Relaxed structures from a DFT study of these cases:
- tricarbonyl(1,3-cyclohexadiene)ruthenium adsorbed on a full inhibitor layer of ethanol (bound by EtOH → C2H5O* + ½ H2; 6.7 per nm²) on bare TiN(100)
- the reaction Ru(chd)(CO)3 → C9H7O3Ru* + H* (by C-H scission, on the surface's metal atoms; Ru(chd)(CO)3 = tricarbonyl(1,3-cyclohexadiene)ruthenium) at a full inhibitor layer of ethanol (bound by EtOH → C2H5O* + ½ H2; 6.7 per nm²) on bare TiN(100)
- the reaction [C2H5O]* + Ru(chd)(CO)3 → [C2H5O]Ru(chd)(CO)2* + CO (Ru(chd)(CO)3 = tricarbonyl(1,3-cyclohexadiene)ruthenium) at a full inhibitor layer of ethanol (bound by EtOH → C2H5O* + ½ H2; 6.7 per nm²) on bare TiN(100)
- tricarbonyl(1,3-cyclohexadiene)ruthenium adsorbed on a full inhibitor layer of ethanol (bound by EtOH → C2H5O* + ½ H2; 6.7 per nm²), less one molecule per cell, on bare TiN(100)
- the reaction Ru(chd)(CO)3 → Ru(chd)(CO)2* + CO* (Ru(chd)(CO)3 = tricarbonyl(1,3-cyclohexadiene)ruthenium) at a full inhibitor layer of ethanol (bound by EtOH → C2H5O* + ½ H2; 6.7 per nm²), less one molecule per cell, on bare TiN(100)
- the reaction [C2H5O]* + Ru(chd)(CO)3 → [C2H5O]Ru(chd)(CO)2* + CO (Ru(chd)(CO)3 = tricarbonyl(1,3-cyclohexadiene)ruthenium) at a full inhibitor layer of ethanol (bound by EtOH → C2H5O* + ½ H2; 6.7 per nm²), less one molecule per cell, on bare TiN(100)

They can include metastable forms and reference structures, such as a clean host or a free molecule. Learned potentials proposed many of the starting structures, and made any amorphous part.

A slab (C33H68N80O15RuTi80), relaxed in r2SCAN+rVV10 with the first 80 atoms held:
277
Lattice="13.3585 0 0 0 13.3585 0 0 0 30" pbc="T T F"
N 0 0 6
N 6.679 0 6
Ti 4.676 0.668 6
Ti 11.355 0.668 6
N 2.672 1.336 6
N 9.351 1.336 6
Ti 0.668 2.004 6
Ti 7.347 2.004 6
N 5.343 2.672 6
N 12.023 2.672 6
Ti 3.34 3.34 6
Ti 10.019 3.34 6
N 1.336 4.008 6
N 8.015 4.008 6
Ti 6.011 4.676 6
Ti 12.691 4.676 6
N 4.008 5.343 6
N 10.687 5.343 6
Ti 2.004 6.011 6
Ti 8.683 6.011 6
N 0 6.679 6
N 6.679 6.679 6
Ti 4.676 7.347 6
Ti 11.355 7.347 6
N 2.672 8.015 6
N 9.351 8.015 6
Ti 0.668 8.683 6
Ti 7.347 8.683 6
N 5.343 9.351 6
N 12.023 9.351 6
Ti 3.34 10.019 6
Ti 10.019 10.019 6
N 1.336 10.687 6
N 8.015 10.687 6
Ti 6.011 11.355 6
Ti 12.691 11.355 6
N 4.008 12.023 6
N 10.687 12.023 6
Ti 2.004 12.691 6
Ti 8.683 12.691 6
Ti 0 0 8.112
Ti 6.679 0 8.112
N 4.676 0.668 8.112
N 11.355 0.668 8.112
Ti 2.672 1.336 8.112
Ti 9.351 1.336 8.112
N 0.668 2.004 8.112
N 7.347 2.004 8.112
Ti 5.343 2.672 8.112
Ti 12.023 2.672 8.112
N 3.34 3.34 8.112
N 10.019 3.34 8.112
Ti 1.336 4.008 8.112
Ti 8.015 4.008 8.112
N 6.011 4.676 8.112
N 12.691 4.676 8.112
Ti 4.008 5.343 8.112
Ti 10.687 5.343 8.112
N 2.004 6.011 8.112
N 8.683 6.011 8.112
Ti 0 6.679 8.112
Ti 6.679 6.679 8.112
N 4.676 7.347 8.112
N 11.355 7.347 8.112
Ti 2.672 8.015 8.112
Ti 9.351 8.015 8.112
N 0.668 8.683 8.112
N 7.347 8.683 8.112
Ti 5.343 9.351 8.112
Ti 12.023 9.351 8.112
N 3.34 10.019 8.112
N 10.019 10.019 8.112
Ti 1.336 10.687 8.112
Ti 8.015 10.687 8.112
N 6.011 11.355 8.112
N 12.691 11.355 8.112
Ti 4.008 12.023 8.112
Ti 10.687 12.023 8.112
N 2.004 12.691 8.112
N 8.683 12.691 8.112
Ti 4.664 0.643 10.218
N 2.67 1.339 10.245
N 9.347 1.337 10.191
Ti 0.671 1.994 10.213
N 5.34 2.675 10.237
Ti 3.317 3.338 10.196
N 1.318 4.019 10.233
Ti 6.017 4.713 10.228
Ti 12.636 4.655 10.213
N 10.683 5.354 10.247
Ti 2.041 6.038 10.208
Ti 8.687 5.965 10.229
N 0.001 6.672 10.232
Ti 4.666 7.318 10.225
Ti 11.353 7.373 10.218
N 9.347 8.011 10.241
Ti 0.672 8.689 10.212
Ti 7.338 8.654 10.225
N 5.346 9.343 10.241
Ti 3.347 10.004 10.219
Ti 10.025 10.047 10.226
N 1.337 10.698 10.232
Ti 12.654 11.336 10.233
Ti 6.013 11.376 10.225
Ti 2.064 12.705 10.194
N 0.007 13.347 10.233
N 6.684 0.01 10.258
Ti 11.286 0.707 10.269
Ti 7.419 1.996 10.274
N 12.014 2.67 10.267
Ti 10.006 3.321 10.342
N 8.016 3.999 10.273
N 4.008 5.334 10.263
N 6.682 6.674 10.266
N 2.675 8.019 10.256
N 12.023 9.357 10.258
N 8.014 10.684 10.271
N 4.019 12.012 10.261
N 10.686 12.041 10.264
Ti 8.694 12.711 10.371
Ti 0.043 0.005 12.197
N 7.193 2.04 12.24
Ti 5.295 2.68 12.193
Ti 1.318 3.987 12.198
Ti 0.003 6.703 12.195
Ti 9.362 8.015 12.211
Ti 5.324 9.337 12.215
Ti 1.351 10.672 12.203
N 11.5 0.642 12.253
N 4.663 0.681 12.301
N 0.662 2.005 12.286
N 3.305 3.33 12.285
N 10.081 3.471 12.267
N 6.013 4.65 12.301
N 12.707 4.693 12.292
N 1.979 6.008 12.301
N 8.682 6.02 12.318
N 4.665 7.344 12.315
N 11.365 7.374 12.301
N 0.677 8.687 12.287
N 7.341 8.659 12.333
N 3.338 10.003 12.319
N 10.03 10.008 12.321
N 6.008 11.332 12.292
N 12.72 11.368 12.328
N 2.013 12.683 12.309
Ti 6.724 0.038 12.365
Ti 7.983 10.613 12.417
Ti 10.675 12.079 12.38
N 8.636 12.588 12.441
Ti 11.962 2.624 12.535
Ti 3.978 5.341 12.523
Ti 4.011 12.04 12.54
Ti 2.669 1.344 12.552
Ti 8.021 3.923 12.572
Ti 10.712 5.376 12.581
Ti 6.699 6.664 12.608
Ti 2.665 8.009 12.578
Ti 12.032 9.368 12.564
O 12.167 2.75 14.343
O 8.097 3.806 14.343
O 3.967 5.108 14.329
O 6.885 0.133 14.412
O 2.564 1.298 14.372
O 10.779 5.516 14.383
O 6.594 6.754 14.412
O 2.51 7.876 14.388
O 12.253 9.378 14.367
O 8.032 10.746 14.402
O 4.047 11.917 14.358
O 10.565 12.386 14.428
H 12.575 12.666 14.548
H 5.045 0.988 14.631
Ti 8.62 12.615 14.593
H 4.509 9.946 14.676
H 4.277 3.145 14.801
H 11.604 0.734 14.936
H 6.44 2.063 14.936
H 7.678 8.798 14.886
H 0.718 3.187 14.957
H 1.932 6.009 14.984
H 11.004 7.455 14.97
H 0.841 9.457 14.991
H 0.708 0.929 15.137
C 6.029 1.059 15.1
H 12.889 4.515 15.061
H 0.675 7.265 15.084
H 5.673 8.431 15.146
H 10.121 9.267 15.073
H 1.813 12.89 15.075
C 11.676 13.013 15.08
C 13.028 3.436 15.211
C 4.513 4.148 15.193
H 5.605 4.271 15.208
C 1.75 7.058 15.245
C 4.481 10.906 15.224
C 1.751 0.609 15.286
C 10.528 6.533 15.32
H 4.748 6.942 15.259
C 13.208 9.829 15.292
H 13.25 10.924 15.257
H 9.835 3.58 15.375
H 9.441 6.705 15.362
C 5.75 7.36 15.37
C 8.045 9.703 15.373
C 8.762 3.41 15.516
H 5.505 11.13 15.553
H 8.607 2.338 15.66
C 9.439 9.498 15.886
H 2.532 10.55 16.045
H 7.356 9.979 16.176
O 8.971 0.251 16.293
H 9.791 10.41 16.361
C 3.545 10.746 16.402
H 8.292 5.251 16.519
C 11.818 12.672 16.548
C 5.886 0.771 16.571
H 2.844 4.177 16.555
C 3.932 4.268 16.588
H 9.465 8.693 16.621
C 2.184 0.883 16.71
C 12.745 3.067 16.655
C 8.231 4.18 16.705
H 12.151 6.054 16.657
C 11.066 6.184 16.693
C 2.118 7.302 16.694
C 12.871 9.366 16.695
H 11.57 11.632 16.741
H 5.523 13.113 16.737
H 12.921 2.006 16.835
H 3.177 7.095 16.847
C 6.266 7.182 16.782
H 12.945 8.283 16.779
C 8.616 12.53 16.797
H 3.211 0.554 16.854
H 2.123 1.949 16.936
H 11.704 3.284 16.898
H 7.185 3.927 16.898
H 7.283 7.563 16.889
H 12.857 12.827 16.851
H 5.155 1.466 16.987
H 4.185 5.226 17.039
H 1.929 8.333 16.982
H 11.855 9.648 16.963
H 3.863 9.91 17.026
H 3.534 11.646 17.019
H 6.814 0.895 17.113
H 10.625 5.263 17.07
H 6.267 6.131 17.07
H 4.321 3.477 17.233
H 11.184 13.293 17.172
H 0.025 3.643 17.33
H 1.541 6.645 17.35
H 1.55 0.344 17.418
H 10.846 6.986 17.401
H 0.193 9.817 17.421
H 5.629 7.734 17.478
H 8.806 3.944 17.602
H 10.053 1.627 18.152
H 7.82 2.109 18.309
O 5.934 10.277 18.554
C 6.895 10.92 18.588
C 9.566 10.446 18.842
Ru 8.451 11.972 18.763
O 10.261 9.546 19.043
C 9.694 1.436 19.167
C 8.184 1.694 19.248
C 10.013 0.007 19.549
H 6.345 0.491 19.463
H 11.057 13.081 19.454
C 7.425 0.423 19.563
H 10.242 2.126 19.822
H 7.963 2.45 20.014
C 9.3 12.742 20.627
C 7.903 12.951 20.632
H 9.768 12.053 21.32
H 7.257 12.444 21.338

A slab (C31H63N80O14RuTi80), relaxed in r2SCAN+rVV10 with the first 80 atoms held:
269
Lattice="13.3585 0 0 0 13.3585 0 0 0 30" pbc="T T F"
N 0 0 6
N 6.679 0 6
Ti 4.676 0.668 6
Ti 11.355 0.668 6
N 2.672 1.336 6
N 9.351 1.336 6
Ti 0.668 2.004 6
Ti 7.347 2.004 6
N 5.343 2.672 6
N 12.023 2.672 6
Ti 3.34 3.34 6
Ti 10.019 3.34 6
N 1.336 4.008 6
N 8.015 4.008 6
Ti 6.011 4.676 6
Ti 12.691 4.676 6
N 4.008 5.343 6
N 10.687 5.343 6
Ti 2.004 6.011 6
Ti 8.683 6.011 6
N 0 6.679 6
N 6.679 6.679 6
Ti 4.676 7.347 6
Ti 11.355 7.347 6
N 2.672 8.015 6
N 9.351 8.015 6
Ti 0.668 8.683 6
Ti 7.347 8.683 6
N 5.343 9.351 6
N 12.023 9.351 6
Ti 3.34 10.019 6
Ti 10.019 10.019 6
N 1.336 10.687 6
N 8.015 10.687 6
Ti 6.011 11.355 6
Ti 12.691 11.355 6
N 4.008 12.023 6
N 10.687 12.023 6
Ti 2.004 12.691 6
Ti 8.683 12.691 6
Ti 0 0 8.112
Ti 6.679 0 8.112
N 4.676 0.668 8.112
N 11.355 0.668 8.112
Ti 2.672 1.336 8.112
Ti 9.351 1.336 8.112
N 0.668 2.004 8.112
N 7.347 2.004 8.112
Ti 5.343 2.672 8.112
Ti 12.023 2.672 8.112
N 3.34 3.34 8.112
N 10.019 3.34 8.112
Ti 1.336 4.008 8.112
Ti 8.015 4.008 8.112
N 6.011 4.676 8.112
N 12.691 4.676 8.112
Ti 4.008 5.343 8.112
Ti 10.687 5.343 8.112
N 2.004 6.011 8.112
N 8.683 6.011 8.112
Ti 0 6.679 8.112
Ti 6.679 6.679 8.112
N 4.676 7.347 8.112
N 11.355 7.347 8.112
Ti 2.672 8.015 8.112
Ti 9.351 8.015 8.112
N 0.668 8.683 8.112
N 7.347 8.683 8.112
Ti 5.343 9.351 8.112
Ti 12.023 9.351 8.112
N 3.34 10.019 8.112
N 10.019 10.019 8.112
Ti 1.336 10.687 8.112
Ti 8.015 10.687 8.112
N 6.011 11.355 8.112
N 12.691 11.355 8.112
Ti 4.008 12.023 8.112
Ti 10.687 12.023 8.112
N 2.004 12.691 8.112
N 8.683 12.691 8.112
Ti 4.675 0.64 10.223
Ti 11.361 0.709 10.215
N 9.349 1.332 10.243
Ti 0.671 2.004 10.22
Ti 7.351 2.006 10.23
N 5.346 2.673 10.246
Ti 3.341 3.333 10.226
Ti 10.023 3.366 10.225
N 1.333 4.021 10.238
Ti 12.652 4.642 10.216
Ti 6.018 4.711 10.223
Ti 2.042 6.039 10.218
Ti 8.677 5.979 10.228
N 0.003 6.668 10.236
Ti 4.668 7.319 10.222
Ti 11.352 7.361 10.222
N 9.346 8.005 10.237
Ti 0.669 8.684 10.218
Ti 7.348 8.682 10.225
N 5.343 9.351 10.245
Ti 3.336 10.01 10.222
Ti 10.017 10.019 10.221
N 1.339 10.699 10.23
Ti 12.681 11.317 10.216
Ti 6.015 11.385 10.222
N 10.682 12.033 10.238
Ti 2.041 12.721 10.213
Ti 8.644 12.657 10.213
N 0.003 13.349 10.236
N 6.677 0.005 10.266
N 2.677 1.343 10.258
N 12.02 2.67 10.263
N 8.013 4.001 10.263
N 4.01 5.337 10.268
N 10.684 5.352 10.266
N 6.682 6.685 10.263
N 2.674 8.021 10.257
N 12.021 9.346 10.254
N 8.01 10.678 10.259
N 4.01 12.016 10.267
Ti 13.35 0.017 12.209
Ti 9.359 1.331 12.216
Ti 5.341 2.668 12.216
Ti 1.331 3.993 12.215
Ti 13.356 6.703 12.205
Ti 9.361 8.027 12.22
Ti 5.341 9.349 12.212
Ti 1.328 10.679 12.209
Ti 10.693 12.007 12.213
N 4.67 0.682 12.318
N 11.35 0.653 12.341
N 0.666 2.003 12.295
N 7.348 1.998 12.302
N 3.334 3.332 12.313
N 10.027 3.324 12.307
N 6.019 4.664 12.312
N 12.701 4.679 12.312
N 1.988 6.016 12.329
N 8.68 6.016 12.303
N 4.67 7.363 12.311
N 11.364 7.365 12.311
N 0.662 8.687 12.304
N 7.346 8.69 12.31
N 3.335 10.01 12.307
N 10.031 10.016 12.313
N 6.014 11.337 12.31
N 12.693 11.367 12.335
N 1.986 12.691 12.318
N 8.697 12.69 12.326
Ti 10.708 5.336 12.535
Ti 3.991 5.353 12.547
Ti 3.99 12.029 12.545
Ti 2.669 1.344 12.567
Ti 12.026 2.662 12.596
Ti 8.008 4.005 12.565
Ti 6.696 6.678 12.57
Ti 2.671 8.03 12.574
Ti 12.024 9.355 12.573
Ti 8.008 10.67 12.568
Ti 6.693 13.353 12.571
O 6.658 0.095 14.377
O 2.521 1.313 14.39
O 12.101 2.66 14.393
O 8.077 3.847 14.372
O 4.026 5.186 14.363
O 10.69 5.533 14.354
O 6.679 6.807 14.37
O 2.563 8.026 14.394
O 12.166 9.452 14.403
O 8.142 10.663 14.382
O 3.989 11.866 14.359
H 10.086 7.479 14.677
H 4.378 3.219 14.808
H 0.002 4.989 14.884
H 4.297 9.903 14.856
H 10.051 11.151 14.949
H 13.005 11.242 14.947
H 0.619 0.824 14.984
H 1.176 3.637 15.025
H 0.737 9.839 14.998
H 8.501 1.96 15.054
H 9.849 3.117 15.071
H 5.724 4.351 15.136
H 0.74 7.458 15.146
H 6.388 8.702 15.079
H 1.842 12.889 15.122
H 6.213 1.895 15.236
C 4.634 4.225 15.187
H 2.02 6.218 15.159
C 10.067 6.484 15.173
C 13.062 10.173 15.204
C 4.521 10.913 15.239
C 1.67 0.609 15.254
H 4.929 0.668 15.3
C 8.775 3.012 15.258
H 9.015 6.205 15.305
C 1.817 7.282 15.322
H 5.03 7.563 15.296
C 6.124 7.663 15.333
H 5.613 11.034 15.276
C 9.008 11.286 15.289
H 8.789 12.362 15.304
C 6.013 0.823 15.388
C 0.31 4.134 15.485
C 12.507 3.173 15.625
O 11.438 13.265 16.013
H 11.659 3.693 16.085
H 12.781 2.335 16.28
H 11.838 6.881 16.323
H 0.623 4.502 16.466
C 10.795 6.608 16.497
C 4.144 4.339 16.617
H 2.824 10.931 16.564
C 3.908 11.054 16.619
C 1.919 1.001 16.698
C 8.446 3.363 16.696
H 3.063 4.202 16.666
C 6.651 7.334 16.717
C 2.179 7.666 16.743
H 9.144 9.634 16.668
C 12.738 9.989 16.672
C 8.851 10.686 16.674
C 6.518 0.398 16.753
H 7.591 0.579 16.841
H 1.762 2.071 16.844
H 7.723 7.527 16.779
H 7.376 3.26 16.889
H 8.735 4.394 16.908
H 3.24 7.483 16.921
H 1.977 8.722 16.927
H 11.716 10.32 16.865
H 6.34 12.692 16.912
H 2.946 0.763 16.981
H 4.387 5.319 17.031
H 10.771 5.664 17.045
H 6.478 6.281 16.95
H 12.823 8.942 16.966
H 7.81 10.753 16.998
H 4.122 12.038 17.039
C 11.403 0.137 17.136
H 10.337 7.382 17.119
H 4.616 3.573 17.239
H 4.307 10.292 17.293
H 0.066 10.578 17.287
H 1.237 0.46 17.361
H 8.984 2.703 17.382
H 9.471 11.221 17.399
H 6.013 0.957 17.545
H 1.601 7.071 17.455
H 6.149 7.948 17.469
C 11.553 2.386 18.805
O 11.685 3.524 18.77
H 0.346 12.183 18.916
Ru 11.342 0.498 19.023
H 11.518 10.96 19.018
C 9.457 0.423 19.315
O 8.348 0.327 19.583
C 12.928 12.459 19.62
C 11.679 11.767 19.725
H 0.531 0.932 20.321
C 13.032 0.275 20.401
H 9.999 11.291 20.956
C 11.047 11.569 21.086
C 11.865 0.585 21.178
H 11.53 10.719 21.581
H 11.854 1.558 21.658
C 11.171 12.837 21.943
H 10.186 13.185 22.262
H 11.735 12.629 22.86

A slab (C31H63N80O14RuTi80), relaxed in r2SCAN+rVV10 with the first 80 atoms held:
269
Lattice="13.3585 0 0 0 13.3585 0 0 0 30" pbc="T T F"
N 0 0 6
N 6.679 0 6
Ti 4.676 0.668 6
Ti 11.355 0.668 6
N 2.672 1.336 6
N 9.351 1.336 6
Ti 0.668 2.004 6
Ti 7.347 2.004 6
N 5.343 2.672 6
N 12.023 2.672 6
Ti 3.34 3.34 6
Ti 10.019 3.34 6
N 1.336 4.008 6
N 8.015 4.008 6
Ti 6.011 4.676 6
Ti 12.691 4.676 6
N 4.008 5.343 6
N 10.687 5.343 6
Ti 2.004 6.011 6
Ti 8.683 6.011 6
N 0 6.679 6
N 6.679 6.679 6
Ti 4.676 7.347 6
Ti 11.355 7.347 6
N 2.672 8.015 6
N 9.351 8.015 6
Ti 0.668 8.683 6
Ti 7.347 8.683 6
N 5.343 9.351 6
N 12.023 9.351 6
Ti 3.34 10.019 6
Ti 10.019 10.019 6
N 1.336 10.687 6
N 8.015 10.687 6
Ti 6.011 11.355 6
Ti 12.691 11.355 6
N 4.008 12.023 6
N 10.687 12.023 6
Ti 2.004 12.691 6
Ti 8.683 12.691 6
Ti 0 0 8.112
Ti 6.679 0 8.112
N 4.676 0.668 8.112
N 11.355 0.668 8.112
Ti 2.672 1.336 8.112
Ti 9.351 1.336 8.112
N 0.668 2.004 8.112
N 7.347 2.004 8.112
Ti 5.343 2.672 8.112
Ti 12.023 2.672 8.112
N 3.34 3.34 8.112
N 10.019 3.34 8.112
Ti 1.336 4.008 8.112
Ti 8.015 4.008 8.112
N 6.011 4.676 8.112
N 12.691 4.676 8.112
Ti 4.008 5.343 8.112
Ti 10.687 5.343 8.112
N 2.004 6.011 8.112
N 8.683 6.011 8.112
Ti 0 6.679 8.112
Ti 6.679 6.679 8.112
N 4.676 7.347 8.112
N 11.355 7.347 8.112
Ti 2.672 8.015 8.112
Ti 9.351 8.015 8.112
N 0.668 8.683 8.112
N 7.347 8.683 8.112
Ti 5.343 9.351 8.112
Ti 12.023 9.351 8.112
N 3.34 10.019 8.112
N 10.019 10.019 8.112
Ti 1.336 10.687 8.112
Ti 8.015 10.687 8.112
N 6.011 11.355 8.112
N 12.691 11.355 8.112
Ti 4.008 12.023 8.112
Ti 10.687 12.023 8.112
N 2.004 12.691 8.112
N 8.683 12.691 8.112
Ti 4.674 0.639 10.223
Ti 11.363 0.709 10.215
N 9.35 1.332 10.242
Ti 0.673 2.004 10.221
Ti 7.352 2.007 10.228
N 5.347 2.673 10.246
Ti 3.342 3.333 10.224
Ti 10.023 3.366 10.224
N 1.334 4.021 10.237
Ti 12.652 4.641 10.215
Ti 6.018 4.712 10.223
Ti 2.043 6.04 10.218
Ti 8.677 5.978 10.227
N 0.004 6.668 10.236
Ti 4.668 7.319 10.222
Ti 11.353 7.361 10.22
N 9.346 8.005 10.235
Ti 0.667 8.688 10.222
Ti 7.346 8.681 10.222
N 5.341 9.351 10.246
Ti 3.331 10.011 10.226
Ti 10.02 10.019 10.221
N 1.339 10.699 10.233
Ti 12.683 11.314 10.22
Ti 6.014 11.385 10.222
N 10.683 12.033 10.237
Ti 2.039 12.72 10.219
Ti 8.644 12.658 10.211
N 0.003 13.349 10.236
N 6.677 0.006 10.266
N 2.677 1.343 10.258
N 12.021 2.67 10.263
N 8.013 4.002 10.263
N 4.011 5.337 10.267
N 10.684 5.351 10.265
N 6.682 6.685 10.263
N 2.673 8.022 10.259
N 12.02 9.346 10.257
N 8.01 10.678 10.259
N 4.008 12.016 10.268
Ti 13.352 0.022 12.209
Ti 9.36 1.331 12.215
Ti 5.345 2.669 12.214
Ti 1.331 3.995 12.214
Ti 13.355 6.702 12.203
Ti 9.36 8.026 12.215
Ti 5.34 9.35 12.213
Ti 1.317 10.677 12.222
Ti 10.695 12.006 12.213
N 4.673 0.682 12.316
N 11.35 0.654 12.337
N 0.669 2.003 12.299
N 7.349 1.999 12.301
N 3.338 3.335 12.309
N 10.028 3.324 12.307
N 6.021 4.664 12.312
N 12.702 4.679 12.31
N 1.989 6.016 12.329
N 8.681 6.017 12.303
N 4.671 7.364 12.312
N 11.362 7.361 12.3
N 0.658 8.684 12.307
N 7.345 8.689 12.307
N 3.333 10.01 12.308
N 10.029 10.015 12.308
N 6.014 11.338 12.308
N 12.686 11.364 12.336
N 1.986 12.696 12.332
N 8.698 12.691 12.322
Ti 10.709 5.335 12.532
Ti 3.993 5.352 12.547
Ti 3.988 12.029 12.542
Ti 2.675 1.35 12.571
Ti 12.027 2.661 12.595
Ti 8.009 4.005 12.565
Ti 6.696 6.681 12.575
Ti 2.673 8.029 12.567
Ti 12.019 9.348 12.603
Ti 8.005 10.67 12.552
Ti 6.696 13.354 12.57
O 6.679 0.093 14.376
O 2.582 1.368 14.394
O 12.109 2.658 14.393
O 8.079 3.849 14.374
O 4.028 5.192 14.363
O 10.704 5.521 14.354
O 6.688 6.803 14.373
O 2.566 8.034 14.395
O 12.05 9.34 14.417
O 8.132 10.652 14.37
O 4.012 11.854 14.363
H 10.087 7.457 14.703
H 4.415 9.897 14.813
H 0.248 11.521 14.776
H 4.363 3.235 14.864
H 13.339 4.991 14.885
H 10.053 11.165 14.861
H 1.189 3.667 14.989
H 1.26 10.048 14.952
H 0.754 0.779 15.109
H 8.539 1.969 15.05
H 9.866 3.15 15.064
H 5.724 4.362 15.145
H 2.029 6.219 15.149
H 0.725 7.43 15.072
H 5.729 11.062 15.141
C 4.633 4.25 15.209
C 10.079 6.457 15.187
H 6.413 8.671 15.152
C 4.641 10.911 15.189
C 1.828 0.658 15.339
H 6.206 1.874 15.262
C 8.795 3.025 15.255
H 9.03 6.169 15.323
C 1.799 7.279 15.295
C 9.031 11.215 15.279
H 2.078 12.952 15.258
H 4.969 0.605 15.362
C 6.049 0.794 15.413
H 5.056 7.53 15.35
C 6.15 7.625 15.374
C 0.466 10.656 15.404
H 8.78 12.276 15.42
C 0.321 4.138 15.471
C 12.543 3.148 15.622
C 12.566 9.834 15.614
O 11.578 13.217 15.673
H 11.699 3.636 16.126
H 11.797 10.452 16.099
H 12.858 2.301 16.248
H 11.858 6.841 16.334
H 12.773 8.992 16.29
H 0.646 4.503 16.45
H 9.284 9.422 16.44
H 0.846 11.031 16.358
C 10.814 6.567 16.509
C 4.158 4.42 16.639
C 8.992 10.464 16.596
C 4.145 11.016 16.618
C 2.114 1.154 16.744
C 8.467 3.366 16.696
H 3.076 4.294 16.702
C 6.697 7.247 16.738
C 2.087 7.674 16.731
H 3.078 10.796 16.669
C 6.62 0.377 16.755
H 7.681 0.623 16.816
H 1.896 2.219 16.836
H 7.767 7.453 16.799
C 11.584 13.317 16.816
H 7.401 3.236 16.897
H 8.729 4.404 16.907
H 6.543 6.183 16.93
H 1.837 8.72 16.914
H 6.514 12.659 16.899
H 3.166 0.997 16.995
H 4.411 5.413 17.013
H 10.795 5.616 17.045
H 3.147 7.533 16.951
H 7.983 10.482 17.012
H 4.312 12.021 17.011
H 10.359 7.331 17.146
H 4.63 3.675 17.286
H 4.673 10.301 17.256
H 9.674 10.915 17.322
H 9.027 2.721 17.379
H 1.507 7.052 17.418
H 1.496 0.615 17.468
H 6.194 7.821 17.521
H 6.106 0.889 17.573
H 11.98 10.591 18.288
H 0.705 11.984 18.38
Ru 11.572 0.075 18.731
C 11.656 1.987 18.757
O 11.713 3.128 18.844
C 12.082 11.295 19.108
C 13.273 12.091 19.113
C 9.704 13.211 19.05
O 8.612 13.019 19.334
H 0.735 0.508 20.083
C 13.292 13.138 20.063
H 10.457 10.503 20.247
C 11.479 10.844 20.421
H 12.034 9.972 20.787
C 12.116 13.234 20.877
H 12.035 0.761 21.5
C 11.507 11.976 21.459
H 10.499 12.197 21.815
H 12.085 11.675 22.341
